First-principles data

Task: estimate the DFT (r2SCAN) result for Ga6PN3Sb2 [Cm] (remark: doubtful: the cell and its end members may not have kept one structure).
Answer: ΔE$_{mix}$ vs. Cm Ga$_3$P$_2$Sb and Cm Ga$_3$N$_2$Sb 147.7 meV/atom